DFT results

Q: What does DFT-r2SCAN give for Cs2Y2S3O (space group Pm)?
A: The average distance from the Cs site to its first coordination shell is 3.367 Å.